DFT results

According to r2SCAN+rVV10, the removal of one surface atom as SiH2(g) on H-terminated Si(111) (one H per top Si atom) with 3.5 H per nm² additionally adsorbed (surface area of 1.15 nm² per cell) (remark: not checked against measurements; a rebuilt layer, which a real surface needn't reach; an upper bound) has a ΔE_removal at the most favorable site found, with any ligands drawn from the surface of 4.47 eV. At the rev-vdW-DF2//r2SCAN+rVV10 level, the removal of one surface atom as SiF4(g) on rearranged model of F-containing a-SiO₂ with O replaced at an areal density of 1.4 nm⁻² by 2 F per O (surface area of 1.45 nm² per cell) (remark: not checked against measurements; an upper bound; one patch of a glass that a learned potential made) shows a ΔE_removal at the most favorable site found, with any ligands drawn from the surface of 6.37 eV.